At the HSE06 level, the Rb2ReCl6 (111) surface in Fm-3m (17.2 Å thick film) (remark: not the ground state) shows a mean distance to the nearest neighbour of 2.623 Å, a distance between the film's outermost nuclei of 14.49 Å and a shortest distance between two atoms of 2.353 Å.
According to MS-PBEl, the PdGaF6 (010) surface in P-1 (11.2 Å thick film) has a work function of 8.69 eV.
At the r2SCAN level, Ru substituting for Co in CaCo2SiP in I4mm (1 in 10) shows a lattice constant a of 3.831 Å, a lattice constant c of 9.808 Å, a mean distance from the doped site to its 4 nearest neighbours of 2.296 Å and a change in volume per atom of 1.715 %.
At the HSE06 level, the (10-10) surface of ScGaN2 in R-3m (3.6 Å film) shows an ionization energy of 4.70 eV.
At the vdW-DF-cx level, the point defect Ti_Y in YCo2Ga2 in Cmme (substitution level 1/6) shows a density of states within about 0.4 eV of the Fermi level of 0.754 states/eV per atom.
At the r2SCAN+rVV10 level, Ni substituting for Se (site 2 of 2) in gamma-InSe in R3m (1 in 14) shows a calculated widest gap near the Fermi level of 0.724 eV and a calculated gap between filled and empty levels of 0.724 eV. Measurements on undoped InSe (rhombohedral, R3m) find a band gap of 1.32 eV (indirect).
According to HSE06, SrLiBiTe3 in P2_1/m has a mean distance from Sr to its 10 nearest neighbours of 3.580 Å.
At the PBEsol level, ScPt7 in Fm-3m shows a density of states within about 0.4 eV of the Fermi level of 0.939 states/eV per atom.